Simulation summary

* Ca<sub>3</sub>Pd<sub>2</sub>Sn<sub>2</sub> (Pbcm): r²SCAN modulus of elasticity in shear 27 GPa, elastic modulus 70 GPa
* Ti3Al3C5 (P63/mmc): r²SCAN modulus of elasticity in shear 162 GPa, elastic modulus 388 GPa